crystal  symmetry  case  method  remark  surface energy [J/m2]
Ag2CuIn  P3m1  (11-20) surface, 7.4 Å film  PET-OMAD-S (machine-learned potential)  -  0.7
ordered Hf0.5Zr0.5N(11-20) surface  P-6m2, #187  4.7 Å thin film  PET-OMAD-S (machine-learned potential)  -  2.5
PtCuAl4(100) surface  I422, #97  12.3 Å thin film  EAM (force field)  -  1.3
hexagonal Laves phase CaMg2(10-10) surface  -  16.2 Å thin film  SevenNet-0 (machine-learned potential)  -  0.4
ordered Mg0.4Cd0.2Zn0.4Te(010) surface  Imm2, #44  6.7 Å thin film  r²SCAN  -  0.4
Mo3CrN4  P-6m2  (11-20) surface, 5.6 Å film  LDA  doubtful: it includes the strain energy of another functional's geometry  2.9
potassium bismuth disulfide (KBiS2)  P4/mmm, #123  (110)-oriented surface, 11.8 Å thin film  GGA-PBE  doubtful: it includes the strain energy of another functional's geometry  -0.1
InAlSb2  I-42d  (110) surface, 6.7 Å film  GGA-PBEsol  -  0.6
chalcopyrite AGS(110) surface  -  6.1 Å thin film  r2SCAN+D4  -  0.6
rutile SnO2  P42/mnm  (100) surface, 4.8 Å film  GGA-PBE  -  1.1
ordered Sc0.6In0.2Al0.2N(110) surface  I4mm, #107  6.6 Å thin film  PET-OMat-S (machine-learned potential)  -  0.9
L10 AuAg  P4/mmm  (101) surface, 7.2 Å film  GGA-PBEsol  doubtful: it includes the strain energy of another functional's geometry  1.0
TiMo2Si6(001) surface  C222, #21  19.4 Å thin film  GGA-PBE  doubtful: it includes the strain energy of another functional's geometry  2.1
ordered W0.6Mo0.4Si2(001) surface  Fmmm, #69  11.3 Å thin film  r2SCAN+rVV10  doubtful: it includes the strain energy of another functional's geometry  2.6
zinc-blende BP  F-43m  (110) surface, 9.6 Å film  SCAN  doubtful: it includes the strain energy of another functional's geometry  2.1
orthorhombic palladium monosilicide(001) surface  -  6.0 Å thin film  GGA-PBE  doubtful: it includes the strain energy of another functional's geometry  1.5